Calculated properties

rock-salt ScAs (space group Fm-3m), electrons / HSE06 + SOC / thermopower S with 1e+18 carriers/cm³ at 600 K: -10 uV/K / thermopower S with 1e+19 carriers/cm³ at 600 K: -10 uV/K / thermopower S with 1e+20 carriers/cm³ at 600 K: -11 uV/K / thermopower S with 1e+21 carriers/cm³ at 600 K: -16 uV/K
GaInZnSe3S (space group P1), free carriers (electrons) / r²SCAN + SOC / thermopower S with 1e+18 carriers/cm³ at 600 K: -371 uV/K / thermopower S with 1e+19 carriers/cm³ at 600 K: -186 uV/K / thermopower S with 1e+20 carriers/cm³ at 600 K: -62 uV/K
NH4GaF4 (space group I4/mcm), holes / r²SCAN + SOC (remark: The holes are so heavy that they may hop rather than move in bands, which the calculation assumes) / thermopower S with 1e+18 carriers/cm³ at 600 K: 877 uV/K / thermopower S with 1e+19 carriers/cm³ at 600 K: 679 uV/K / thermopower S with 1e+20 carriers/cm³ at 600 K: 481 uV/K / thermopower S with 1e+21 carriers/cm³ at 600 K: 283 uV/K
Rh3LuC (space group Pm-3m), free carriers (electrons) / HSE06 + SOC / thermopower S with 1e+18 carriers/cm³ at 600 K: -7 uV/K / thermopower S with 1e+19 carriers/cm³ at 600 K: -8 uV/K / thermopower S with 1e+20 carriers/cm³ at 600 K: -14 uV/K / thermopower S with 1e+21 carriers/cm³ at 600 K: -31 uV/K